The Vac$_{Cu}$[0] defect (next to 8 Cu and 4 Ni) in RhNiCu$_6$ [P4/mmm] (calculated in a cell of 32 atoms) was studied in r2SCAN+SOC, where its near-Fermi-level density of states (DOS, window half-width ≈ 0.4 eV) equals 0.800 states/eV per atom.

Within PET-OMat-S (machine-learned potential), MoMn$_2$Al [P4/mmm] is found to have a lowest ω$_{opt}$(Γ) (< 0 if imaginary) of 139.1 cm-1.

A sheet of hafnium(IV) sulfide [R$\bar{3}$m] (2L) was studied in DFT (LDA), where its conduction-band effective mass equals 0.41 mₑ.

Within HISS, the Vac$_{Co}$[0] defect in Rh$_7$Co [Fm$\bar{3}$m] (calculated in a cell of 32 atoms) (remark: not the ground state; doubtful) is found to have a total magnetization of the cell of 23.94 Bohr magnetons.

Within hybrid DFT (HSE06), MgPdAuZn$_5$ [C2/m] is found to have a near-Fermi-level density of states (DOS, window half-width ≈ 0.4 eV) of 0.264 states/eV per atom.

The (10$\bar{1}$0) surface plane of NbMoSi [P$\bar{6}$2m] (17.9-Å-thick slab) was studied in DFT (r2SCAN), where its ⟨d$_{NN}$⟩ equals 2.555 Å, its separation of the film's two opposite outermost atomic planes equals 16.35 Å and its closest atom–atom distance equals 2.426 Å.

Within DFT-PBEsol, the (10$\bar{1}$0) surface plane of Sc$_2$GeSe [R$\bar{3}$m] (6.6-Å-thick slab) is found to have a computed band-gap energy of 0.00 eV.

The (010) surface plane of Bi$_3$PS$_3$ [P2$_1$/m] (10.2-Å-thick slab) was studied in mTASK, where its electron affinity (EA) equals 4.14 eV.

Within HSE12, the Ir$_{Co}$[0] defect in NbIrCo$_4$ [F$\bar{4}$3m] (calculated in a cell of 24 atoms) (remark: doubtful: the run may have ended in a false, metastable or unconverged electronic or spin state) is found to have a near-Fermi-level density of states (DOS, window half-width ≈ 0.4 eV) of 0.293 states/eV per atom, a spin polarization around the Fermi energy of -17.40 %, a total magnetization of the cell of 30.52 Bohr magnetons and a maximum atom-resolved spin moment of 2.229 Bohr magnetons.

Within DFT-PBEsol, a (110) film of Pd2AgSb (about 9 Å thick (on the ordered crystal's own axes), with Li for the outermost Ag) (remark: doubtful) is found to have a near-Fermi-level density of states (DOS, window half-width ≈ 0.2 eV) of 0.414 states/eV per atom.

Within hybrid DFT (HSE06), S-site O (site 2 of 2) in monoclinic Y₄GaAsS₂ [No. 10] (1 of 8 replaced) is found to have a ΔE$_{sub}$ of 0.02 eV.

Within DFT (r2SCAN), the Ba$_{K}$ defect in K$_2$SrCd$_2$O$_4$ [C2/m] (1-in-6 replacement) is found to have a computed largest gap near E$_F$ of 1.623 eV and a computed energy separation between the highest filled and lowest empty states of 0.000 eV.